Calculated properties

Formula  Symmetry  System  Method  Remark  Result
hexagonal KNi₂In₉  No. 191  -  r2SCAN+rVV10  -  {0001} Wulff area fraction 4.7 %
monoclinic Ca₃NiTi₈F₄₀  No. 8  -  PBE0  the magnetic order is undecided  magnetization M 0.04 Bohr magnetons per atom
monoclinic Mg₂GeSiN₄  No. 7  -  G0W0 with spin-orbit coupling  -  calculated energy band gap 5.50 eV
AgInS2  Pna21  Ca on In's site  the study of a defect (r2SCAN, against HSE06's band edges)  -  mid-gap defect formation energy in the most favourable chemical-potential limit 1.20 eV
rhombohedral LiZn₇Ni₈O₁₆  No. 166  -  r2SCAN+U  -  shear modulus G 70 GPa; elastic modulus 188 GPa
orthorhombic CuCdVO₄  No. 63  -  r2SCAN  -  depth of the electron polaron state below the conduction band minimum 0.69 eV; self-trapping energy EST for electrons 0.27 eV; energy gain from electron self-localization on a metal or metalloid atom 0.27 eV
monoclinic Ag₂ZnSiSe₃S  No. 8  -  r2SCAN  -  magnetization M 0.00 Bohr magnetons per atom
cubic PdCu₇  No. 225  -  r2SCAN  -  shear modulus G 61 GPa; elastic modulus 163 GPa
tetragonal VIr₂  No. 141  -  r2SCAN  -  volume per atom 13.8 A^3/atom
CaMg2Bi2  P-3m1  -  r2SCAN  -  formation energy E_f of the most favorable swap defect between two different elements 1.37 eV
cubic lutetium dodecaboride (LuB₁₂)  No. 225  -  r2SCAN  with most of the surface rearranged  elongation of the equilibrium crystal shape 1; flatness of the equilibrium crystal habit 1; weighted surface energy γ̄ (Wulff shape) 2.72 J/m^2; 5 nm particle formation energy -0.088 eV atom⁻¹
triclinic Y₁₆FeSe₁₅S₁₆  No. 1  -  r2SCAN  -  ΔEf -1.94 eV atom⁻¹
β-lithium aluminide  -  -  r2SCAN  -  magnetization M 0.00 Bohr magnetons per atom
(112)-oriented orthorhombic CsAsTeO₆ surface  No. 74  -  r2SCAN  may be polar  γ_surf 0.87 J/m^2
orthorhombic trinickel boride (Ni₃B)  No. 62  (010) surface plane, without spin polarization  PBEsol  -  work function Φ 4.43 eV
Ti3SbH  Pm-3m  (100) surface  PBEsol  -  γ_surf 1.60 J/m^2